Calculated properties

- chlorinated (-111) surface of monoclinic HfO2 with terminal and bridging Cl coverages of 2.3 and 6.9 nm⁻², respectively, reaction Cl* + RuO4 → RuO4Cl* (bound by one of its O in the place of that Cl), lateral cell area: 1.31 nm²: ωB97M-V//r2SCAN+rVV10 (remark: r2SCAN+rVV10 missed its lab check on barriers; includes the strain of a crowded layer) surface reaction barrier starting from the adsorbed state 1.41 eV, transition-state energy relative to the separated reactants 1.03 eV
- bare TiN(100), reaction CCTBA → Co2(CO)6* + C6H10* (CCTBA = dicobalt hexacarbonyl tert-butylacetylene) at a full inhibitor layer of butanethiol (bound by BuSH → C4H9S* + ½ H2; 5.6 per nm²), less one molecule per cell,, 1.78 nm² cell: optB88-vdW//r2SCAN+rVV10 (remark: not checked against measurements; a surface atom is drawn up, over an unknown barrier; from a constrained structure, not a true saddle; its electronic state is in doubt; the inhibitors move aside, over an unknown barrier; the reference layer relaxed to a lower form) surface reaction barrier starting from the adsorbed state 6.70 eV